First-principles data

1. Cs2Rb2Hf5O12 (space group No. 147): r2SCAN+rVV10 density 7.47 g/cm³, cohesive energy 6.55 eV/atom
2. half-Heusler ZrCoBi(1 1 0) slab, NSP calculation: r2SCAN meta-GGA surface energy 1.6 J/m²
3. SbAsS3 (space group No. 62): r2SCAN+rVV10 (remark: no self-trapped carrier was found) hole self-trapping energy 0.00 eV
4. MgZrAs2(10-17) slab (space group No. 166): r2SCAN meta-GGA work function 4.2 eV
5. Ca4P2O (space group No. 122): HSE06 hybrid DFT calculated band gap 1.8 eV
6. Sc3CoGa2 (space group No. 123): r2SCAN meta-GGA volume 18 Å³ per atom
7. Hf8Cu5Pb2 (space group No. 136): r2SCAN meta-GGA volume 19 Å³ per atom
8. Sr5Si2N6 (space group C2/c), neutral N vacancy: r2SCAN meta-GGA change of the net moment by a vacancy 1 μB